Computed values

Q: What does PBEsol ΔSCF on r2SCAN+rVV10 geometries give for an O atom (bonded to H and C; donating an H bond to O) of intact adsorbed acetylacetone (enol) on (001) facet of monoclinic-phase HfO₂, fluorinated to 7.6 bridging F per nm² (coverage 0.95 per nm²) (remark: not checked against measurements; one of several forms of this termination; the surface is metastable, as it has a lower form)?
A: The O 1s XPS chemical shift vs. O bonded to H and C in gaseous acetylacetone is 0.83 eV.

Q: What does r2SCAN ΔSCF give for an O atom (of a hydroxyl; neighbours Zn at 1.91 Å (which has 4 O), Zn at 1.96 Å (4 O); H at 0.984 Å; 0.98 Å from the defect) at interstitial H (charge +1; as a hydroxyl; nearest metals Zn at 2.3 Å, Zn at 2.4 Å, Ga at 2.5 Å, Zn at 2.8 Å and Zn at 3.0 Å) in a-GaZnO (Ga:Zn = 1:2) (remark: a learned potential made the glass; without the cell's charged background, about 0.2 eV higher per unit of positive charge)?
A: The O 1s BE shift vs. mean O BE of the defect-free film is 0.57 eV.

Q: What does HSE06 ΔSCF on r2SCAN geometries give for an O atom (neighbours In at 2.02 Å (which has 5 O), In at 2.13 Å (5 O), In at 2.15 Å (5 O); 3.08 Å from the defect) at interstitial H (charge -1; as H on metal; nearest metals Zn at 1.8 Å, In at 1.8 Å, Zn at 3.2 Å, Ga at 3.4 Å and Ga at 3.7 Å) in amorphous In-Ga-Zn oxide (In:Ga:Zn = 4:1:1) (remark: not checked against measurements; a learned potential made the glass; usually not the lowest form at this charge; includes a lasting rearrangement of the glass; without the cell's charged background, about 0.2 eV higher per unit of positive charge)?
A: The O 1s BE shift vs. mean O BE of the defect-free film is -0.58 eV.

Q: What does LAK ΔSCF on r2SCAN geometries give for an O atom (of a hydroxyl; neighbours Ga at 1.90 Å (which has 5 O), Zn at 1.95 Å (4 O), In at 2.65 Å (6 O); H at 1.002 Å; 1.0 Å from the defect) at interstitial H (charge -1; as a hydroxyl; nearest metals Ga at 2.4 Å, Ga at 2.5 Å, Zn at 2.5 Å, In at 2.7 Å and In at 2.7 Å) in amorphous In-Ga-Zn oxide (In:Ga:Zn = 3:2:1) (remark: a learned potential made the glass; it may ionize in a larger cell; metals trap two of the electrons, and in HSE06 such forms are almost never as stable as charge +1; without the cell's charged background, about 0.2 eV higher per unit of positive charge)?
A: The O 1s BE shift vs. mean O BE of the defect-free film is 0.49 eV.